Computed values

NaMnCl3 (I-4) by r2SCAN+U => ΔEf -1.66 eV atom⁻¹; vs expt.: NaMnCl3 (R-3): formation enthalpy -214.5 kcal/mol (298 K, solution calorimetry)
WCo2B3 (P2_1/m) by r2SCAN => ΔEf -0.21 eV atom⁻¹
LuPt (Pm-3m) by r2SCAN => ΔEf -1.33 eV atom⁻¹; vs expt.: LuPt (Pnma): formation enthalpy -236.8 kJ/mol (298 K, high temperature calorimetry)
VNiB (Cmcm) by PBE => ΔEf -0.56 eV atom⁻¹
SrNi5GeSi2 (Cmcm), nonmagnetic calculation by r2SCAN => ΔEf -0.51 eV atom⁻¹
TlAuCl4 (I4/mcm) by r2SCAN+rVV10 => ΔEf -0.76 eV atom⁻¹
As2Te2S (C2) by rev-vdW-DF2 => ΔEf 0.01 eV atom⁻¹
Ca2CrWO6 (C2/m) by r2SCAN => ΔEf -2.79 eV atom⁻¹